Calculated properties

We ran r2SCAN+rVV10 on the (010) surface of Sr2BiGaS5 in Pnma and found that its surface energy is 0.5 J/m².